DFT results

[DFT-PBEsol] Ti3VCN3 in Amm2, No. 38 (remark: doubtful: it includes the strain energy of another functional's geometry): formation energy = -1.5 eV per atom
[DFT-PBEsol] gahnite (zinc aluminate): formation energy = -2.7 eV per atom; vs observed: formation enthalpy -493.6 kcal/mol (gahnite, 298 K)
[DFT (r2SCAN)] La2ScGaO6 in Fm-3m, No. 225: formation energy = -3.3 eV per atom
[DFT-PBE] calcium metavanadate in C2/m, No. 12: formation energy = -2.6 eV per atom; vs observed: formation enthalpy -2329.3 kJ/mol (single crystal, 298 K)
[r2SCAN+rVV10] WSn2ReS8 in P3m1, No. 156 (remark: doubtful: it includes the strain energy of another functional's geometry): formation energy = -0.4 eV per atom
[DFT-PBE] Sm2CrFe3 in P63/mmc: formation energy = 0.1 eV per atom
[DFT-PBE] MnFe2Ni in P3m1 (remark: doubtful): formation energy = 0.1 eV per atom
[PBE+D3(BJ)] Si3GeSn2 in Imm2, No. 44: formation energy = 0.1 eV per atom
[PW91] niobium phosphide in P6_3/mmc, No. 194, starting from the NiAs-type structure: formation energy = -1.0 eV per atom
[DFT-PBE] Pb2ZrNbO6 in P4mm, No. 99 (remark: doubtful: it includes the strain energy of another functional's geometry): formation energy = -2.2 eV per atom
[PW91] YPt2Sb2 in I4/mmm, No. 139 (remark: doubtful: it includes the strain energy of another functional's geometry): formation energy = -0.6 eV per atom
[PBE+D3] PbSi5C6 in P3m1, No. 156 (remark: doubtful: it includes the strain energy of another functional's geometry): formation energy = 0.1 eV per atom
[DFT-PBEsol] MoTiN2 in R3m, No. 160: formation energy = -0.9 eV per atom
[BLYP] Mg5CuO6 in Cmmm, No. 65 (remark: doubtful: it includes the strain energy of another functional's geometry): formation energy = -2.5 eV per atom
[revPBE] RuScAl2O6 in R3, No. 146 (remark: doubtful: it includes the strain energy of another functional's geometry): formation energy = -2.3 eV per atom
[PW91] α′-CoFe: formation energy = -0.1 eV per atom